First-principles data

isotropic Eliashberg theory in PBEsol gives LaSb₃Th₂ (P3̄m1) a superconducting critical temperature Tc from the isotropic Eliashberg equations of 0.0 K.

isotropic Eliashberg theory in PBEsol predicts that CoLaSi₂ (Cmcm) has a superconducting critical temperature Tc from the isotropic Eliashberg equations of 1.6 K.

isotropic Eliashberg theory in PBEsol predicts that CHf₂Tl (P6₃/mmc) has a superconducting critical temperature Tc from the isotropic Eliashberg equations of 0.0 K.

isotropic Eliashberg theory in PBEsol predicts that ScAl7 (Fm-3m) has a superconducting critical temperature Tc from the isotropic Eliashberg equations of 2.6 K.

isotropic Eliashberg theory in PBEsol predicts that SrRh2SbAs (I4mm) has a superconducting critical temperature Tc from the isotropic Eliashberg equations of 1.5 K.

isotropic Eliashberg theory in PBEsol gives C₄MoNbSc₂ (R3̄m) a superconducting critical temperature Tc from the isotropic Eliashberg equations of 10.1 K.

isotropic Eliashberg theory in PBEsol gives CdGaMg (F4̄3m) a superconducting critical temperature Tc from the isotropic Eliashberg equations of 0.0 K.

isotropic Eliashberg theory in PBEsol predicts that La2In2Te (P63/mmc) has a superconducting critical temperature Tc from the isotropic Eliashberg equations of 0.0 K.

isotropic Eliashberg theory in PBEsol predicts that ReTc₃ (P6₃/mmc) has a superconducting critical temperature Tc from the isotropic Eliashberg equations of 8.6 K.

isotropic Eliashberg theory in PBEsol predicts that AuCu3-type ThSn3 (Pm-3m) has a superconducting critical temperature Tc from the isotropic Eliashberg equations of 1.5 K. Measurements on it find a superconducting temperature of 3.33 K (L1_2).

isotropic Eliashberg theory in PBEsol predicts that KBaCu2P2 (P-3m1) has a superconducting critical temperature Tc from the isotropic Eliashberg equations of 0.0 K.

isotropic Eliashberg theory in r2SCAN predicts that LuRu₂Si₂ (I4/mmm) has a superconducting critical temperature Tc from the isotropic Eliashberg equations of 0.0 K.

isotropic Eliashberg theory in PBEsol predicts that CN₄Sc₂Ti₃ (R3̄m) has a superconducting critical temperature Tc from the isotropic Eliashberg equations of 0.3 K.

isotropic Eliashberg theory in PBEsol gives GaHf₂Ta₅ (P4/mmm) a superconducting critical temperature Tc from the isotropic Eliashberg equations of 7.6 K.

isotropic Eliashberg theory in PBEsol predicts that Be₂Pd₅Sc (I4/mmm) has a superconducting critical temperature Tc from the isotropic Eliashberg equations of 0.0 K.

isotropic Eliashberg theory in r2SCAN gives As₃InRh₄ (Imm2) a superconducting critical temperature Tc from the isotropic Eliashberg equations of 0.0 K.